DFT results

Crystal & Space group & Functional & ΔE$_f$ [eV atom⁻¹] \\
\hline
hexagonal ZrPdZn & P6$_3$/mmc & r²SCAN & -0.60 \\
rhombohedral ScTiN$_2$ & R$\bar{3}$m & r²SCAN & -2.06 \\